Simulation summary

A sheet of ReWS4 was studied in revPBE, where its computed band-gap energy equals 0.00 eV.
Within GGA-PBE, Ge₃Si₇ (R3m, No. 160) is found to have a lattice parameter a of 3.920 Å and a length of lattice vector c of 47.99 Å.
The point defect Bi(Te) (site 3 of 8) in Mo₃ZrTe₈ (Pm, No. 6) (1 out of 16) was studied in DFT-LDA (remark: doubtful: it includes the strain energy of another functional's geometry), where its energy of substitution equals 0.59 eV.
SnGeSi₂O₈ (P1, No. 1) was studied in HSE (remark: doubtful: it includes the strain energy of another functional's geometry), where its mixing energy relative to GeSiO₄ and SnSiO₄ in the C2 structure equals -6.768 meV atom⁻¹.
Within GGA-PBEsol, the point defect Sn(Al) in AlInN₂ (P3m1, No. 156) (1 out of 9) (remark: doubtful: it includes the strain energy of another functional's geometry) is found to have an energy of substitution of 3.61 eV.
A freestanding sheet of Sn₂TeS₂Se (Cm, No. 8) (2 ML) was studied in vdW-DF-cx, where its N(E) within ~0.2 eV of EF equals 0.143 states/eV per atom.
Within HSE06+D3(BJ)-ATM, Sn₂CdHgBa₄(101̄0) surface (R3̄m, No. 166) (5.2 Å thick film) is found to have a work function of 2.34 eV.
The neutral point defect Bᵢ in α-tungsten disilicide (vs. pure elements, 27 atoms/cell) was studied in PET-MAD-S 1.6 (machine-learned potential), where its formation energy equals 2.73 eV.
Within GGA-PBE, AlPO4 (P21) is found to have a lattice parameter a of 5.085 Å, a unit-cell parameter b of 8.504 Å, a length of lattice vector c of 5.161 Å, a ρ of 2.084 g/cm3, an avg. NN distance rNN of 1.579 Å and a ∠(a, c) of the conventional cell of 119.5 degrees. Measurements on AlPO4 (phase not stated) find a density of 2618 kg/m³ (single crystal).
Within GGA-PBE, Sn₂MgO₃(010) surface (P2₁/m, No. 11) (4.0 Å thick film) is found to have an ionization potential of 4.81 eV.
The neutral point defect V(Mg) (6-fold site) in Mg₃H₂Cl₄ (I4/mmm, No. 139) (vs. pure elements, 36 atoms/cell) was studied in WC (remark: doubtful: it includes the strain energy of another functional's geometry), where its formation energy equals 5.39 eV.
The neutral point defect V(In) in AlInB₂P₄ (R3m, No. 160) (32-atom supercell) was studied in GGA-PBE, where its N(E) within ~0.4 eV of EF equals 0.156 states/eV per atom.
The (101) surface of CuO (P42/mmc) (10.3 Å film) was studied in PBE+U, where its work function equals 5.10 eV. Experiment gives CuO (tenorite, C2/c) a work function of 5.3 eV.
The neutral point defect Iᵢ in Rb₂O₆IBr (R3m, No. 160) (vs. pure elements, 30 atoms/cell) was studied in r²SCAN, where its formation energy equals 2.13 eV.
Within PBE+D4, a sheet of LaBiO2I2 (P4mm) (2 layers) (remark: doubtful) is found to have an ionization potential of 6.40 eV.
rutile-type silica(100) surface (10.5 Å thick film) was studied in r²SCAN, where its avg. NN distance rNN equals 1.735 Å, its film thickness measured between the outermost atomic centers equals 10.15 Å and its shortest interatomic distance equals 1.683 Å.
In₂Sc₂YN₅(100) surface (C2/m, No. 12) (14.0 Å thick film) was studied in GGA-PBEsol, where its avg. NN distance rNN equals 2.199 Å, its film thickness measured between the outermost atomic centers equals 12.70 Å and its shortest interatomic distance equals 2.014 Å.
The point defect Mo(Fe) in FeScGe (P31m, No. 157) (1 out of 9) was studied in GGA-PBE, where its N(E) within ~0.4 eV of EF equals 0.918 states/eV per atom, its spin polarization near EF equals -37.13 %, its net spin magnetic moment per cell equals 15.65 Bohr magnetons and its highest spin magnetic moment among all atomic sites equals 2.108 Bohr magnetons.
Within GGA-PBEsol, the point defect B(C) (site 3 of 7) in Nb₂Ta₃Ti₂C₇ (R3m, No. 160) (doped with 14.3% boron) is found to have a N(E) within ~0.4 eV of EF of 0.313 states/eV per atom.
Within rev-vdW-DF2, SnGeSb4Te2S6 (Cm) is found to have a V/N of 26.0 Å3/atom.
Within HSE06@PBE, Mg4Zn4Te7Se (Pm) is found to have a computed band-gap energy of 1.86 eV.
A freestanding sheet of GeSb₂Se₄ (R3m, No. 160) (1 ML) was studied in HSE (remark: doubtful), where its ionization potential equals 5.81 eV.
In2GaAlAs4 (Cm) was studied in GGA-PBEsol, where its polycrystalline shear modulus in the Voigt-Reuss-Hill approximation equals 32.92 GPa, its polycrystalline Young's modulus (Hill) equals 84.05 GPa, its Poisson's ratio νH in the Hill approximation equals 0.276, its empirical-model Hv equals 4.971 GPa, its longitudinal sound speed in the polycrystalline material equals 4.554 km/s and its vt (polycrystal) equals 2.531 km/s.
A freestanding sheet of Cd₂AsI (P3m1, No. 156) (2 ML) was studied in DFT-LDA (remark: doubtful), where its work function equals 4.25 eV.